HSE06+D3 run on In(SeO₄)(OH) in P2₁/c, No. 14 finished: theoretical energy gap = 4.64 eV
r²SCAN+rVV10 run on Bi₃SbS₆ in Cm, No. 8 finished: net magnetization = 0.00 μB/atom
HSE06 run on AgGePH₃Br₃ in Pc, No. 7 finished: mean atomic volume = 26.2 A^3/atom
r²SCAN run on double perovskite strontium yttrium tantalate(112̄) finished: surface energy γ = 1.28 J m-2
r²SCAN run on Ca₄Si₃B₂₁ in Cmmm, No. 65 finished: K0 = 130 GPa
r²SCAN run on K2HfO2(O2) in C2/c finished: volumetric mass density = 4.61 g/cc, cohesive energy of the solid = 5.12 eV per atom
HSE06 run on LiSrAl2N3 in P63/mmc finished: theoretical smallest valence-to-conduction band separation at the same k-point = 2.00 eV
r²SCAN+rVV10 run on half-Heusler ZrNiGe(211), ISPIN = 1 (remark: may be polar) finished: surface energy γ = 2.59 J m-2
PBEsol run on Al₂Th₄N₃ in P3̄m1, No. 164 finished: net magnetization = 0.00 μB/atom
r²SCAN run on Mg₁₆Sb₈N₂₃F in P1, No. 1 finished: theoretical energy gap = 1.71 eV
r²SCAN run on LaHfSbO₆ in P312, No. 149 finished: net magnetization = 0.00 μB/atom
PBEsol run on YTiNb₂₆V₂₆C₅₄ in P3̄m1, No. 164 finished: ΔEf = -0.52 eV per atom
r²SCAN run on RbCuAu₄ in Cmmm, No. 65 finished: volumetric mass density = 12.39 g/cc, energy above the lowest-energy combination of other phases = 33 meV per atom, cohesive energy of the solid = 3.23 eV per atom, total density of states (TDOS) at EF = 0.20 per eV per atom
r²SCAN+rVV10 run on AlSi₂P in R3m, No. 160 finished: K0 = 93 GPa
r²SCAN+U run on chromium(III) tetraphosphate (Cr₂P₄O₁₃) in P2₁/c, No. 14 (remark: the magnetic order is undecided) finished: highest magnetic moment on any atom = 2.41 μ_B, saturation magnetization = 0.15 T, energetic preference for ferromagnetism over the lowest-lying alternative ordering = 0.0 meV per magnetic atom
a fit to the RPA's screening (on r²SCAN's bands) run on CdZn₂Se₃ in Cc, No. 9 finished: range-separation parameter = 1.21 Å⁻¹